DFT results

formula & symmetry & theory & remark & ΔE$_{f}$ [eV atom⁻¹] & experiment \\
\hline
MoIrCu$_{2}$Al$_{2}$ & Fmm2, no. 42 & DFT (r2SCAN) & - & -0.14 & - \\
Hf$_{3}$Pt$_{2}$NiAl$_{3}$ & P$\bar{6}$2m, no. 189 & SevenNet-l3i5 (machine-learned potential) & - & -0.92 & - \\
Sn$_{13}$C & I$\bar{4}$m2, no. 119 & PET-OMat-S (machine-learned potential) & - & 0.25 & - \\
B2 PuSb & - & DFT (LDA) & - & -0.52 & PuSb (Fm-3m): formation enthalpy -150 kJ/mol (298 K) \\
TiNi$_{4}$Al$_{5}$ & P4/mmm, no. 123 & optB88-vdW & doubtful: it includes the strain energy of another functional's geometry & -0.59 & - \\
Sr$_{2}$BiTaO$_{6}$ & Fm$\bar{3}$m, no. 225 & hybrid DFT (HSE06) & doubtful: it includes the strain energy of another functional's geometry & -2.50 & - \\
MgAu$_{2}$Ga & Fm$\bar{3}$m, no. 225 & LAK & - & -0.27 & - \\
Ti$_{2}$VSSe$_{5}$ & P3m1, no. 156 & TM & doubtful: it includes the strain energy of another functional's geometry & -1.06 & - \\
MoTaS$_{2}$Se$_{2}$ & P$\bar{6}$m2, no. 187 & MACE-MPA-0 (machine-learned potential) & doubtful: it includes the strain energy of another functional's geometry & -0.86 & - \\
Y$_{3}$Sb$_{2}$Bi & P$\bar{3}$m1, no. 164 & DFT (PBEsol) & - & -1.12 & - \\
CdAl$_{4}$Sb$_{4}$O & R3m, no. 160 & DFT (PBEsol) & - & -0.33 & - \\
W$_{5}$CoRu$_{5}$Pt & Imm2, no. 44 & r2SCAN+rVV10 & - & 0.04 & - \\
Hf$_{4}$Co$_{2}$Cu & R$\bar{3}$m, no. 166 & WC & - & -0.17 & - \\
PtSnSe$_{3}$ & C2/m, no. 12 & DFT (LDA) & doubtful: it includes the strain energy of another functional's geometry & -0.25 & - \\
Pb$_{3}$Be$_{3}$S$_{2}$Se$_{4}$ & Cm, no. 8 & rMS-RPBEl & doubtful: it includes the strain energy of another functional's geometry & -0.47 & - \\
CaCo$_{2}$Ge$_{2}$ & I4/mmm, no. 139 & PET-OMat-S (machine-learned potential) & - & -0.47 & - \\
Y$_{4}$CSn$_{2}$ & I4/mmm, no. 139 & LAK & doubtful: it includes the strain energy of another functional's geometry & -0.73 & - \\
Hf3Sn & Cmcm & DFT (PBEsol) & - & -0.30 & - \\
Li$_{2}$SnTe$_{3}$ & Cc, no. 9 & SevenNet-0 (machine-learned potential) & - & -0.59 & - \\
NaIrS$_{2}$ & P$\bar{3}$m1, no. 164 & TM & - & -0.75 & - \\
Ti$_{2}$FeNi$_{9}$ & P4/mmm, no. 123 & optPBE-vdW & doubtful: it includes the strain energy of another functional's geometry & -0.32 & - \\
TiPtTe$_{4}$ & P2/m, no. 10 & r2SCAN+D3(BJ) & - & -0.53 & - \\
TaAsS & Immm & RPA@r2SCAN & - & -0.76 & - \\
InAl$_{3}$BP$_{5}$ & R3m, no. 160 & DFT (PBEsol) & - & -0.26 & - \\